DFT results

crystal; symmetry; case; method; Δz above the unrelaxed step-edge atoms [Å]; Δx from the unrelaxed step edge (+x towards the lower terrace) [Å]; minimum O-Cu distance [Å]
Cu; Fm-3m; adsorbed atomic O on the (100) surface, unreconstructed, with the step along [011], on the vicinal (9 -1 1) surface with terraces 11.4 Å wide, one O per 7.6 Å of step, with O at the step, bonded to 2 Cu of the step's edge and 1 Cu of the step's foot; GGA-PBEsol; 0.30; 1.14; 1.84